compound & space group & method & remark & ΔEf [eV atom⁻¹] \\
\hline
GaInNAs & Pmn21 & DFT-PBEsol & - & -0.11 \\
InZnHfSc & P4mm & DFT-HSE06 & doubtful: it includes the strain energy of another functional's geometry & -0.30 \\